## aqueous reaction of HF with Si(NH2)2F–NHSiH3 (a molecular model of silicon nitride) to cleave the Si–N linkage, with 4 extra explicit water molecules and 1 M etchant, via an associative route
r2SCAN-D4/SMD//B3LYP-D4 results
remark: this method missed its lab check
Gibbs free energy of association of the separated reactants into the reactant complex at 25 °C: 9.4 kJ/mol
activation free energy from the separated reactants to the first transition state (Si–F bond formation) at 25 °C: 14.9 kJ/mol
free energy of intermediate 1 (adduct) at 25 °C with respect to the separated reactants: -49.8 kJ/mol
Gibbs energy at 25 °C of the second transition state, where the silicon–oxygen bond forms, referenced to infinitely separated reactants: 4.5 kJ/mol
Gibbs free energy of the second intermediate (adduct) relative to the separated reactants at 25 °C: -4.2 kJ/mol
relative free energy of TS3 (2 H transfers, 25 °C, isolated reactants = 0): -9.8 kJ/mol

## the aqueous cleavage of the Si-Si bond of SiH2(OH)-SiH3 (a cluster model of silicon) by water, 3 further explicit waters, in pure water, direct path with no adduct
ωB97M-V/SMD//B3LYP-D4 results
remark: this method missed its lab check
ΔG‡(25 °C, largest rise from reactants or any earlier minimum): 101.8 kJ/mol
log10 of the Eyring rate constant per bond (s⁻¹) in pure water at 25 °C: -5.0

## splitting of chemisorbed SiH2I2 into adsorbed SiH2I and an iodine adatom on Si-terminated C54-type TiSi2(111)
RPBE//rev-vdW-DF2 results
remark: a pose with a barely broken bond is lower; it probably has a faster way to split; the reactant is unbound in this method, so this means little
activation energy from the adsorbed reactant: 0.25 eV

## transition state in the aqueous cleavage of the Ge-Te bond of GeH2(OH)-TeGeH3 (a cluster model of GeTe) by OH⁻, 3 further explicit waters, etchant at 1 mol/L, direct path with no adduct; at this point: Ge-O forms and Ge-Te breaks
B3LYP-D4/C-PCM results
Ge–Te distance to the leaving group: 2.639 Å
imaginary frequency magnitude: 98 cm^-1
Ge···O distance for the bond being formed: 2.672 Å
angle between the forming bond and the leaving-group bond: 178 degrees

## OH-terminated amorphous SiO2 (4.1 OH/nm²), reaction O-H* + O-AlEt2* → (O)2AlEt* + C2H6 (later ligand exchange; following O-H* + AlEt3 → O-AlEt2* + C2H6; the grafted Al is bonded to one O and one OH of the surface), periodic surface cell, 1.45 nm²
r2SCAN+rVV10 results
remark: one patch of a glass that a learned potential made
ZPE contribution to the activation energy: -0.06 eV
ZPE(separated products) − ZPE(initial state): -0.02 eV

## YCu2Si2 [I4/mmm, tetragonal]
TASK results
remark: not checked against measurements
(ρ₀λ)_a, constant mean free path: 17.6 ×10⁻¹⁶ Ω m²
(ρ₀λ)_c, constant mean free path: 15.0 ×10⁻¹⁶ Ω m²
direction-averaged ρ₀λ product (constant mean free path approximation): 16.6 ×10⁻¹⁶ Ω m²

## gas-phase reaction P(vinyl)Cl2 → PCl2 + vinyl
ωB97M-V//PBE0-D3(BJ) in PySCF results
remark: not checked against measurements
bond-breaking enthalpy at 298 K: 332.4 kJ/mol

## magnesium incorporated at one Si lattice site 1.9 Å beneath the NbSi2(10-12) surface (Si-terminated)
BEEF-vdW on rescaled rev-vdW-DF2 geometries results
remark: the same calculation in rev-vdW-DF2 missed its lab check on pure metals
E_f(Mg_Si) with respect to solid Mg and Si: 2.00 eV
E_seg (vs. equivalent site 4.1 Å deep, negative when this site is preferred): 0.35 eV

## NO adlayer on the Mo/Si-terminated (110) surface of tetragonal MoSi2, cell cross-section 1.25 nm^2
r2SCAN+rVV10//rev-vdW-DF2 results
remark: not checked against measurements; at best metastable in rev-vdW-DF2
average adsorption energy per adsorbate at a coverage of 0.8 nm⁻² (negative if bound): -3.27 eV
average adsorption energy per adsorbate at a coverage of 6.4 nm⁻² (negative if bound): -2.51 eV

## SrHfO3 perovskite, (001) epitaxial film at a biaxial misfit strain of -3%, I4/mcm phase, pseudocubic axes chosen so that a ≤ b
PBEsol on r2SCAN+rVV10 geometries results
remark: this method missed its lab check
ion-clamped dielectric constant in the a direction: 4.43
electronic dielectric constant ε∞ along b: 4.43
electronic (ion-clamped) permittivity along c: 4.56

## I/Pt(111) with 1.2 I atoms nm⁻² adsorbed on the originally clean surface, 0.80 nm^2 surface supercell
r2SCAN+rVV10 results
remark: r2SCAN+rVV10's magnetism here may be an artefact
Q_Bader (mean, before modification) of surface Pt that ends up bonded to 1 added I: -0.05 e
average Bader charge on surface Pt atoms with 1 added I, after surface modification: -0.06 e
average backbond length to Pt before the modification for surface Pt bound to 1 of the added I (intact backbonds only): 2.782 Å
mean d(Pt–Pt) of intact back bonds, post-modification, surface Pt with 1 added I: 2.818 Å

## a-InGaZnO4 cooled at a rate of 270 × 10¹² K/s, O atom (bonded to 2 In and 1 Ga at 1.86 to 2.16 Å), defect-free quenched configuration #3
HSE06 on r2SCAN geometries results
remark: such values missed their lab check; a learned potential made the glass
electric quadrupole coupling constant C_Q of the O-17 nucleus: 5.77 MHz